bare (100)-oriented ZrN surface, recoil ejection of N from the surface, outermost N atom with 5 N-Zr bonds to the surface, recoil along the outward surface normal, 0.84 nm² cell, 0 K by r²SCAN -> mean length of its N-Zr bonds to the surface (before the kick) 2.30 Å, pre-recoil Bader charge QB of the N that receives the kick -1.91 e, mean Bader charge on the bonded Zr neighbors before the kick 1.95 e